TaCr2Mo8 [C2/m]; DFT (PBEsol); formation enthalpy: 0.0 eV/atom
Hf3PtS4Te4 [R3m], on the lattice of Re3PtS4Te4; HSE06 hybrid DFT; computed band-gap energy: 0.0 eV
C4H12I2CuN20 [P4nc]; r2SCAN+D3(BJ); hole effective mass m_h* harmonically averaged over directions: 1.016 m₀; maximum local spin moment: 0.678 Bohr magnetons
Ag3Au8 [C2/m], under biaxial strain of +3% in the (001) plane; EAM (force field); V/N: 17 Å³ per atom